DFT results

GAM predicts that Cu5Mg [F-43m, #216] has a DOS near E_F (about ±0.4 eV) of 0.334 states/eV per atom.
PBEsol predicts that B2 CoGa has a DOS near E_F (about ±0.4 eV) of 0.624 states/eV per atom.
LDA predicts that a neutral vacancy on the tin sublattice in Ge3Sn [Cmcm, #63] (supercell of 32 atoms) has a DOS near E_F (about ±0.4 eV) of 0.184 states/eV per atom.
r2SCAN+rVV10 predicts that a sulfur atom occupying a selenium lattice site in Sb3Se2 [R-3m, #166] (substituted fraction x = 1/14) has a DOS near E_F (about ±0.4 eV) of 0.491 states/eV per atom.
TM predicts that a neutral gallium-on-rhodium antisite in GaRh2V [P4/mmm, #123] (supercell of 32 atoms) has a DOS near E_F (about ±0.4 eV) of 0.633 states/eV per atom.
vdW-DF-cx gives YV4Fe8 [I4/mmm] a DOS near E_F (about ±0.4 eV) of 1.173 states/eV per atom, a DOS spin polarization near E_F of -4.94 % and a highest spin magnetic moment among all atomic sites of 1.245 Bohr magnetons.
rev-vdW-DF2 gives MnPdTe2 [R3m] a DOS near E_F (about ±0.4 eV) of 0.532 states/eV per atom, a DOS spin polarization near E_F of 21.76 % and a highest spin magnetic moment among all atomic sites of 3.566 Bohr magnetons.
r²SCAN gives a lithium atom occupying a cobalt lattice site in AlCo2Si2 [P-3m1, #164] (substituted fraction x = 1/12) a DOS near E_F (about ±0.4 eV) of 0.268 states/eV per atom.
PBEsol+U+SOC gives a gadolinium atom occupying an indium lattice site in fluorite-type AuIn2 (substituted fraction x = 1/16) (remark: doubtful) a DOS near E_F (about ±0.4 eV) of 0.363 states/eV per atom.
HSE06 predicts that Cd2Zn25 [Cm, #8] (pair in the far arrangement) (remark: doubtful: the cells may differ in a second way, such as a distortion that only some of them made, so their differences needn't come from the stated change) has a DOS near E_F (about ±0.4 eV) of 0.186 states/eV per atom.
r2SCAN+SOC gives a neutral vacancy on the tin sublattice in AgBiSn [R-3m, #166] (supercell of 24 atoms) a DOS near E_F (about ±0.4 eV) of 0.273 states/eV per atom.
HSEsol predicts that Ni5GeAs [P4/mmm] has a DOS near E_F (about ±0.4 eV) of 0.387 states/eV per atom.